Computed values

[PBEsol ΔSCF on r2SCAN+rVV10 geometries] structurally distorted (100)-oriented cubic TaN with a bare surface, surface Ta atom (bonded to 5 N and H, and to C of the adsorbate; 0.6 Å below the adsorbate-free surface's top heavy atom) beside intact adsorbed AlMe2(OiPr), coverage 0.65 per nm² (remark: its lab check passed, but had no case like this; the thin slab distorts; the surface is metastable, as it has a lower form; the slab is probably too thin, so it may be 0.4 eV off; its calibration, in a metal, may not carry over): EB(Ta 4f7/2) (EF = 0, calibrated to one experimental line) = 23.71 eV
[PBEsol ΔSCF on r2SCAN+rVV10 geometries] pristine tantalum (110) substrate, surface Ta atom (bonded to 10 Ta, and to 2 C of the adsorbate; 0.1 Å above the adsorbate-free surface's top heavy atom) beside intact adsorbed HfCp(NMe2)3, coverage 0.81 per nm² (remark: its lab check passed, but had no case like this; partly dissociated, with a bond stretched by over 18%): EB(Ta 4f7/2) (EF = 0, calibrated to one experimental line) = 22.19 eV, Ta 4f7/2 binding energy shift relative to the substrate peak = 0.62 eV